AuHfTiO$_{5}$ (Pbcn); HSE06 hybrid DFT; calculated band-gap energy: 2.8 eV
Cs3Mn3InAsF9 (C222); HSE06 hybrid DFT; HSE06 mean altermagnetic band splitting: 0.137 eV
ZrGe$_{3}$ (Pmma); r2SCAN meta-GGA; mean atomic volume: 21 Å³/atom
Y$_{2}$Fe$_{3}$RhGe$_{4}$ (P-4m2); r2SCAN meta-GGA; maximum on-site magnetic moment: 2.94 Bohr magnetons; magnetisation μ$_{0M}$: 0.60 T; magnitude of the spin polarisation P at the Fermi energy: 23 %; energy gain of the FM state over the most stable alternative spin configuration: 13 meV per magnetic atom
MnScTiO$_{5}$ (Pbca); r2SCAN+U; net spin moment: 0.5 μ_B/atom
ScInTe2 (R-3m); r2SCAN+rVV10; E$_{f}$: -1.0 eV/atom
NbMnB (P-62m); PBEsol+DMFT at 600 K with a fixed double counting; spectral weight on magnetic ions normalised to the total at the poorer edge of the DMFT energy gap, assigned 0 if there is no gap or a broad band sets it: 0.00 %
Ti2GaSi (P4/mbm); r2SCAN meta-GGA; density ρ: 5.21 g/cm^3; energy relative to competing phases: 13 meV atom⁻¹; atomization energy per atom: 4.89 eV/atom; density of states at the Fermi level: 0.58 per eV per atom